Computed values

Formula, Case, Method, Remark, Result
InGaZnO₄ (amorphous), "In atom (neighbours O at 2.10, 2.16, 2.21 and 2.24 Å; H at 2.16 Å; nearest metal Zn at 2.79 Å; 1.94 Å from the defect) with the most spin in its sphere at an O vacancy holding one H (charge 0; as H on metal; the missing O was bonded to 3 In and 1 Zn; nearest metals Zn at 1.8 Å, In at 1.9 Å, In at 2.3 Å, In at 2.3 Å and Ga at 3.5 Å)", r2SCAN, a learned potential made the glass; it may ionize in a larger cell; this form is never the stable one in HSE06, s-orbital spin population in the atom's PAW sphere 0.125 electrons; l = 1 projected spin population in the atom's PAW augmentation sphere 0.066 electrons; net spin of d character in the atom's projector augmented-wave sphere 0.005 electrons
amorphous indium gallium oxide with an atomic In:Ga ratio of 1:2, "Ga atom (neighbours O at 1.81, 1.86 and 1.89 Å; nearest metal Ga at 3.00 Å; 1.82 Å from the defect) with the most spin in its sphere at an O vacancy with one H 2.5 Å away (charge 0; as H on metal; the missing O was bonded to 1 In and 3 Ga; the metals nearest to the vacant site are Ga at 1.8 Å, Ga at 2.0 Å, Ga at 2.3 Å, In at 2.6 Å and Ga at 3.2 Å)", LAK on r²SCAN geometries, a learned potential made the glass; this form is never the stable one in HSE06, s-orbital spin population in the atom's PAW sphere 0.109 electrons; l = 1 projected spin population in the atom's PAW augmentation sphere 0.112 electrons; net spin of d character in the atom's projector augmented-wave sphere 0.005 electrons
amorphous InGaZnO_x (In/Ga/Zn molar ratio 3/2/1), "Zn atom (neighbours O at 1.94, 1.96 and 2.04 Å; nearest metal Ga at 2.55 Å; 1.87 Å from the defect) at an O vacancy holding one H (charge 0; as H on metal; the missing O was bonded to 1 In, 1 Ga and 2 Zn; nearest metals Zn at 1.9 Å, Ga at 1.9 Å, Zn at 2.4 Å, In at 2.4 Å and Ga at 2.6 Å)", r2SCAN, a learned potential made the glass; this form is never the stable one in HSE06, s-orbital spin population in the atom's PAW sphere 0.042 electrons; l = 1 projected spin population in the atom's PAW augmentation sphere 0.055 electrons; net spin of d character in the atom's projector augmented-wave sphere 0.025 electrons
amorphous gallium zinc oxide with an atomic Ga:Zn ratio of 1:1, "Ga atom (neighbours O at 1.83, 1.85, 1.93, 1.99 and 2.18 Å; nearest metal Zn at 2.94 Å; 4.87 Å from the defect) at an O vacancy holding one H (charge 0; as H on metal; the missing O was bonded to 3 Ga; nearest metals Ga at 1.9 Å, Ga at 2.0 Å, Ga at 2.4 Å, Zn at 2.9 Å and Zn at 3.4 Å)", LAK on r²SCAN geometries, a learned potential made the glass; it may ionize in a larger cell; this form is never the stable one in HSE06, s-orbital spin population in the atom's PAW sphere 0.004 electrons; l = 1 projected spin population in the atom's PAW augmentation sphere 0.001 electrons; net spin of d character in the atom's projector augmented-wave sphere 0.000 electrons
amorphous InGaZnO_x (In/Ga/Zn molar ratio 2/3/1), "Zn atom (neighbours O at 1.97, 2.01, 2.02 and 2.24 Å; nearest metal Ga at 2.97 Å; 2.05 Å from the defect) at an O vacancy holding one H (charge 0; as H on metal; the missing O was bonded to 1 In, 2 Ga and 1 Zn; nearest metals Ga at 1.9 Å, Zn at 2.1 Å, Ga at 2.5 Å, In at 2.7 Å and Ga at 3.3 Å)", HSE06 on r²SCAN geometries, a learned potential made the glass; it may ionize in a larger cell; this form is never the stable one in HSE06, s-orbital spin population in the atom's PAW sphere 0.037 electrons; l = 1 projected spin population in the atom's PAW augmentation sphere 0.026 electrons; net spin of d character in the atom's projector augmented-wave sphere 0.006 electrons
amorphous indium gallium oxide with an atomic In:Ga ratio of 1:5, "O atom (neighbours Ga at 1.85 Å (which has 4 O), Ga at 1.95 Å (5 O), In at 2.13 Å (3 O); 2.87 Å from the defect) at an O vacancy (charge +1; the missing O was bonded to 1 In and 2 Ga; nearest metals In at 2.1 Å, Ga at 2.2 Å, Ga at 2.4 Å, Ga at 2.8 Å and Ga at 2.8 Å)", LAK on r²SCAN geometries, a learned potential made the glass; this form is never the stable one in HSE06, s-orbital spin population in the atom's PAW sphere 0.012 electrons; l = 1 projected spin population in the atom's PAW augmentation sphere 0.071 electrons
amorphous InGaZnO_x (In/Ga/Zn molar ratio 1/3/6), "H atom (neighbours Ga at 1.64 Å (which has 4 O), Zn at 1.78 Å (4 O); nearest O at 2.44 and 2.47 Å) at an O vacancy holding one H (charge 0; as H on metal; the missing O was bonded to 1 Ga and 3 Zn; nearest metals Zn at 1.5 Å, Ga at 2.0 Å, Zn at 2.5 Å, Ga at 3.1 Å and Zn at 3.1 Å)", LAK on r²SCAN geometries, a learned potential made the glass; this form is never the stable one in HSE06, s-orbital spin population in the atom's PAW sphere 0.004 electrons
amorphous Ga-Zn oxide (Ga:Zn = 5:1), "O atom (neighbours Ga at 1.87 Å (which has 3 O), Ga at 1.90 Å (5 O), Zn at 1.94 Å (3 O); 2.88 Å from the defect) at an O vacancy with one H 2.9 Å away (charge 0; as H on metal; the missing O was bonded to 3 Ga; the metals nearest to the vacant site are Ga at 1.7 Å, Ga at 1.8 Å, Ga at 2.2 Å, Ga at 3.4 Å and Ga at 3.4 Å)", LAK on r²SCAN geometries, a learned potential made the glass; this form is never the stable one in HSE06, s-orbital spin population in the atom's PAW sphere 0.008 electrons; l = 1 projected spin population in the atom's PAW augmentation sphere 0.076 electrons
amorphous indium gallium oxide with an atomic In:Ga ratio of 2:1, "In atom (neighbours O at 2.04, 2.10, 2.11 and 2.14 Å; nearest metal Ga at 3.38 Å; 4.35 Å from the defect) at an O vacancy (charge +1; the missing O was bonded to 2 In and 1 Ga; nearest metals In at 2.0 Å, Ga at 2.0 Å, In at 2.0 Å, In at 3.5 Å and In at 3.9 Å)", HSE06 on r²SCAN geometries, a learned potential made the glass; the structure isn't a minimum in HSE06; it may ionize in a larger cell; this form is never the stable one in HSE06, s-orbital spin population in the atom's PAW sphere 0.004 electrons; l = 1 projected spin population in the atom's PAW augmentation sphere 0.001 electrons; net spin of d character in the atom's projector augmented-wave sphere 0.000 electrons
amorphous In-Ga oxide (In:Ga = 3:1), "O atom (neighbours In at 2.03 Å (which has 4 O), In at 2.18 Å (5 O), In at 2.20 Å (5 O); 2.93 Å from the defect) at an O vacancy (charge +1; the missing O was bonded to 2 In and 1 Ga; nearest metals Ga at 1.7 Å, In at 2.3 Å, In at 2.4 Å, In at 3.1 Å and Ga at 3.5 Å)", HSE06 on r²SCAN geometries, a learned potential made the glass; this form is never the stable one in HSE06, s-orbital spin population in the atom's PAW sphere 0.005 electrons; l = 1 projected spin population in the atom's PAW augmentation sphere 0.052 electrons
amorphous In-Ga-Zn oxide (In:Ga:Zn = 4:2:3), "In atom (neighbours O at 2.08, 2.08, 2.10, 2.18 and 2.26 Å; nearest metal Ga at 3.13 Å; 5.1 Å from the defect) at an O vacancy holding one H (charge 0; as H on metal; the missing O was bonded to 3 In and 1 Zn; nearest metals In at 1.9 Å, In at 2.4 Å, Zn at 2.5 Å, In at 2.6 Å and Zn at 3.6 Å)", r2SCAN, a learned potential made the glass; it may ionize in a larger cell; this form is never the stable one in HSE06, s-orbital spin population in the atom's PAW sphere 0.005 electrons; l = 1 projected spin population in the atom's PAW augmentation sphere 0.002 electrons; net spin of d character in the atom's projector augmented-wave sphere 0.000 electrons
amorphous In-Ga-Zn oxide (In:Ga:Zn = 3:1:1), "O atom (neighbours In at 2.08 Å (which has 4 O), In at 2.21 Å (5 O), In at 2.32 Å (6 O), In at 2.34 Å (4 O); 3.19 Å from the defect) at an O vacancy holding one H (charge 0; as H on metal; the missing O was bonded to 1 In and 3 Zn; nearest metals Zn at 2.0 Å, Zn at 2.0 Å, In at 2.2 Å, Zn at 2.8 Å and In at 3.0 Å)", r2SCAN, a learned potential made the glass; it may ionize in a larger cell; this form is never the stable one in HSE06, s-orbital spin population in the atom's PAW sphere 0.014 electrons; l = 1 projected spin population in the atom's PAW augmentation sphere 0.101 electrons
amorphous InGaZnO_x (In/Ga/Zn molar ratio 3/1/2), "Zn atom (neighbours O at 1.95, 1.96 and 1.96 Å; nearest metal Ga at 2.89 Å; 1.72 Å from the defect) at an O vacancy with one H 3.6 Å away (charge 0; as H on metal; the missing O was bonded to 3 In and 1 Ga; the metals nearest to the vacant site are Zn at 1.7 Å, Ga at 1.8 Å, In at 2.5 Å, Zn at 2.9 Å and Zn at 3.5 Å)", r2SCAN, a learned potential made the glass; this form is never the stable one in HSE06, s-orbital spin population in the atom's PAW sphere 0.035 electrons; l = 1 projected spin population in the atom's PAW augmentation sphere 0.041 electrons; net spin of d character in the atom's projector augmented-wave sphere 0.009 electrons
amorphous gallium zinc oxide with an atomic Ga:Zn ratio of 2:1, "O atom (neighbours Ga at 1.86 Å (which has 4 O), Ga at 1.89 Å (5 O), Ga at 1.99 Å (4 O); 2.48 Å from the defect) at an O vacancy (charge +1; the missing O was bonded to 2 Ga and 1 Zn; nearest metals Ga at 1.6 Å, Zn at 1.8 Å, Ga at 3.1 Å, Zn at 3.3 Å and Ga at 3.5 Å)", LAK on r²SCAN geometries, a learned potential made the glass; this form is never the stable one in HSE06, s-orbital spin population in the atom's PAW sphere 0.014 electrons; l = 1 projected spin population in the atom's PAW augmentation sphere 0.079 electrons
amorphous In-Zn oxide (In:Zn = 1:5), "Zn atom (neighbours O at 1.95, 2.01, 2.04 and 2.05 Å; nearest metal Zn at 2.78 Å; 2.26 Å from the defect) at an O vacancy with one H 2.7 Å away (charge 0; as H on metal; the missing O was bonded to 1 In and 2 Zn; the metals nearest to the vacant site are In at 1.7 Å, Zn at 2.2 Å, Zn at 2.5 Å, Zn at 2.6 Å and Zn at 3.1 Å)", r2SCAN, a learned potential made the glass; this form is never the stable one in HSE06, s-orbital spin population in the atom's PAW sphere -0.001 electrons; l = 1 projected spin population in the atom's PAW augmentation sphere -0.001 electrons; net spin of d character in the atom's projector augmented-wave sphere 0.003 electrons
amorphous InGaZnO_x (In/Ga/Zn molar ratio 5/1/6), "In atom (neighbours O at 2.01, 2.05, 2.25 and 2.54 Å; nearest metal In at 3.24 Å; 2.13 Å from the defect) with the most spin in its sphere at an O vacancy (charge +1; the missing O was bonded to 2 In and 2 Zn; nearest metals Zn at 2.1 Å, In at 2.1 Å, Zn at 2.2 Å, In at 2.3 Å and Ga at 3.7 Å)", LAK on r²SCAN geometries, a learned potential made the glass; the structure isn't a minimum in HSE06; it may ionize in a larger cell; this form is never the stable one in HSE06, s-orbital spin population in the atom's PAW sphere 0.086 electrons; l = 1 projected spin population in the atom's PAW augmentation sphere 0.063 electrons; net spin of d character in the atom's projector augmented-wave sphere 0.007 electrons
amorphous indium zinc oxide with an atomic In:Zn ratio of 5:1, "O atom (neighbours In at 2.08 Å (which has 4 O), In at 2.22 Å (6 O), In at 2.35 Å (6 O), In at 2.35 Å (6 O); 3.2 Å from the defect) at an O vacancy holding one H (charge 0; as H on metal; the missing O was bonded to 3 In; nearest metals In at 2.1 Å, In at 2.1 Å, In at 2.2 Å, In at 3.1 Å and Zn at 3.5 Å)", HSE06 on r²SCAN geometries, a learned potential made the glass; the structure isn't a minimum in HSE06; it may ionize in a larger cell; this form is never the stable one in HSE06, s-orbital spin population in the atom's PAW sphere 0.005 electrons; l = 1 projected spin population in the atom's PAW augmentation sphere 0.063 electrons
amorphous indium zinc oxide with an atomic In:Zn ratio of 2:1, "In atom (neighbours O at 2.05, 2.08 and 2.13 Å; nearest metal Zn at 3.13 Å; 3.08 Å from the defect) with the most spin in its sphere at an O vacancy holding one H (charge 0; as H on metal; the missing O was bonded to 2 In and 2 Zn; nearest metals Zn at 1.8 Å, Zn at 2.1 Å, In at 2.5 Å, In at 2.8 Å and In at 3.1 Å)", HSE06 on r²SCAN geometries, a learned potential made the glass; it may ionize in a larger cell; this form is never the stable one in HSE06, s-orbital spin population in the atom's PAW sphere 0.150 electrons; l = 1 projected spin population in the atom's PAW augmentation sphere 0.071 electrons; net spin of d character in the atom's projector augmented-wave sphere 0.010 electrons
amorphous In-Ga-Zn oxide (In:Ga:Zn = 4:1:1), "O atom (neighbours Ga at 1.90 Å (which has 3 O), In at 2.12 Å (5 O), In at 2.47 Å (6 O); 3.36 Å from the defect) at an O vacancy holding one H (charge 0; as H on metal; the missing O was bonded to 3 In; nearest metals In at 1.9 Å, In at 2.3 Å, In at 2.8 Å, In at 3.1 Å and Ga at 3.1 Å)", HSE06 on r²SCAN geometries, a learned potential made the glass; the structure isn't a minimum in HSE06; this form is never the stable one in HSE06, s-orbital spin population in the atom's PAW sphere 0.008 electrons; l = 1 projected spin population in the atom's PAW augmentation sphere 0.091 electrons
amorphous InGaZnO_x (In/Ga/Zn molar ratio 1/1/2), "H atom (neighbours Ga at 1.90 Å (which has 4 O), Zn at 2.02 Å (4 O), In at 2.05 Å (3 O); nearest O at 2.50 and 2.64 Å) at an O vacancy holding one H (charge 0; as H on metal; the missing O was bonded to 1 In, 1 Ga and 2 Zn; nearest metals In at 1.6 Å, Zn at 2.3 Å, Zn at 2.4 Å, Ga at 2.4 Å and Ga at 3.5 Å)", LAK on r²SCAN geometries, a learned potential made the glass; this form is never the stable one in HSE06, s-orbital spin population in the atom's PAW sphere 0.050 electrons
amorphous InGaZnO_x (In/Ga/Zn molar ratio 10/1/1), "In atom (neighbours O at 2.11, 2.13, 2.16 and 2.22 Å; nearest metal In at 3.13 Å; 1.75 Å from the defect) with the most spin in its sphere at an O vacancy (charge +1; the missing O was bonded to 2 In and 1 Ga; nearest metals In at 1.8 Å, In at 2.2 Å, Ga at 2.8 Å, In at 3.2 Å and In at 3.5 Å)", HSE06 on r²SCAN geometries, a learned potential made the glass; it may ionize in a larger cell; this form is never the stable one in HSE06, s-orbital spin population in the atom's PAW sphere 0.164 electrons; l = 1 projected spin population in the atom's PAW augmentation sphere 0.087 electrons; net spin of d character in the atom's projector augmented-wave sphere 0.006 electrons